DFT results

compound	symmetry	system	theory	remark	magnetic moment [μB/atom]
C8H28F10N4O2Ti2	P21/c, monoclinic	at 2.5 GPa	PBEsol+U	not the ground state	0.04
L12 TiCo3	-	-	TASK	doubtful	0.70
MnAg3Se4	I-42m, tetragonal	spins alternating (110) planes	EV93	-	0.00
Ni6In	R-3, rhombohedral	-	HSEsol	-	0.68